platinum, (111) thin film, about 9 Å thick by HISS => electronic density of states near the Fermi level (within about 0.2 eV) 1.067 states/eV per atom
tetragonal K2NaNbO4(100) surface (I-4), 14.3 Å film by HSE06 (remark: doubtful: it includes the strain energy of another functional's geometry) => surface energy per unit area 0.42 J/m^2
triclinic Al2In5NP6 (P1), Ge(P) (site 3 of 6), 1 in 12 by HSE06 => ΔE_sub 2.41 eV
orthorhombic C3GeSi4 (Pmc21) by HSE06 => atomic volume 12.4 Å³/atom
cubic BNi6Sn2(111) surface (Fm-3m), 4.3 Å film by HSE06 (remark: doubtful) => electronic density of states near the Fermi level (within about 0.2 eV) 0.525 states/eV per atom
Ca2InPd4Sn, (10-10) thin film, about 8 Å thick, with Sr for the outermost Ca by HSE12s => electron work function 3.08 eV
GeTe3Ti, atomically thin sheet by HSE06 => electronic density of states near the Fermi level (within about 0.4 eV) 0.013 states/eV per atom, maximum local spin moment 0.975 μB
monoclinic Al4Ga3In3P6Sb4 (Cm) by r2SCAN => E_f -0.33 eV/atom
monoclinic BrCs2Fe2I5 (Cm) by r2SCAN => E_f -1.15 eV/atom
cubic Al16Rh7Ti6 (Fm-3m), Pt(Rh) (site 1 of 2), 1 in 7 by BEEF-vdW => electronic density of states near the Fermi level (within about 0.4 eV) 0.514 states/eV per atom
Mn5Si3-type Zr5Si3 (P63/mcm), Ru substituting for Zr (8-fold site), 10% Ru by LDA => electronic density of states near the Fermi level (within about 0.4 eV) 0.603 states/eV per atom
Mg2Cu3Ge (R-3m), As substituting for Ge, 1 in 4 by TM => electronic density of states near the Fermi level (within about 0.4 eV) 0.269 states/eV per atom
rhombohedral Mg2Se2Te3Zn3(11-20) surface (R3m), 4.3 Å film by LDA => VBM depth below vacuum 5.69 eV
tetragonal BiGaGe2(110) surface (I-42d), 8.5 Å film by HSEsol => electron work function 4.30 eV
monoclinic Al2GaIn3N6(100) surface (C2), 14.9 Å film by rev-vdW-DF2 => VBM depth below vacuum 5.40 eV
ScHf3Pt2 (Pmc21) by r2SCAN => unit-cell edge length a 4.579 Å, unit cell dimension b 8.085 Å, c lattice constant 6.559 Å, density 13.28 g/cc, average nearest-neighbor distance 2.671 Å, shortest interatomic distance 2.653 Å
tetragonal Ag6As5Ba2 (I4/mmm), neutral V(Ba), 26-atom cell, from the pure elements by HSE06 (remark: doubtful: it includes the strain energy of another functional's geometry) => ΔEf 3.91 eV
Heusler Co2MnGa (Fm-3m), Ti substituting for Ga, 1 in 8 by N12 (remark: doubtful: it includes the strain energy of another functional's geometry) => ΔE_sub 0.24 eV
CuPt2, (0001) thin film, about 13 Å thick, with Ni for the outermost Pt by PBEsol => electron work function 5.02 eV
Ba2Zn4Ga3Si (P-4m2), neutral Ga vacancy (4-fold site), 30-atom cell, from the pure elements by BEEF-vdW (remark: doubtful: it includes the strain energy of another functional's geometry) => ΔEf 0.36 eV
trigonal Au6Bi2Ge (P-3) by PBEsol => unit-cell edge length a 5.834 Å, c lattice constant 6.162 Å
tetragonal Be2CuGaTe4 (I-42m), In(Ga), 1 in 4 by r2SCAN => unit-cell edge length a 5.868 Å, c lattice constant 11.77 Å, ⟨dNN⟩ (dopant site, 4-fold coordination) 2.762 Å, volume change per atom 1.447 %
Co2Cu5 (C2/m), (100) surface, 8.2 Å film by r2SCAN+rVV10 => magnetization M 0.53 Bohr magnetons per atom
orthorhombic Ag2Ge4La3Rh2 (Immm) by HSE06 => electronic density of states near the Fermi level (within about 0.4 eV) 0.441 states/eV per atom
orthorhombic Al2HfN2Zr5 (Amm2) by MS-PBEl => electronic density of states near the Fermi level (within about 0.4 eV) 0.563 states/eV per atom, mixing enthalpy with respect to Cmcm Hf3AlN and Cmcm Zr3AlN 0.987 meV/atom
α-quartz germanium oxide (P3121), Cd(Ge), 16.7% Cd by CAM-B3LYP => theoretical energy gap between occupied and unoccupied states 4.778 eV, net spin magnetic moment per cell 2 μB, maximum local spin moment 0.562 μB
AlCoCuIr, (110) thin film, about 8 Å thick, with Ga for the outermost Al by r2SCAN => electron work function 4.87 eV
CsCO3 (R-3c), (11-20) surface, 8.9 Å film by PBEsol => surface energy per unit area 0.15 J/m^2
orthorhombic CsGdMnSe3 (Cmcm), neutral V(Cs), 36-atom cell by r2SCAN (remark: not the ground state) => net spin magnetic moment per cell 71 μB, maximum local spin moment 6.812 μB
orthorhombic Ba2O3Pd (Immm) by PBEsol => electronic density of states near the Fermi level (within about 0.4 eV) 0.209 states/eV per atom
AgP2S6V, Zn(P) in a sheet, 1 in 4 by PBEsol (remark: not the ground state; doubtful) => VBM depth below vacuum 5.69 eV
Fe6PtNi2 (C2/m), (100) surface, 10.5 Å film by AM05 => electronic density of states near the Fermi level (within about 0.2 eV) 0.927 states/eV per atom, spin polarization around the Fermi energy -58.29 %, maximum local spin moment 3.160 μB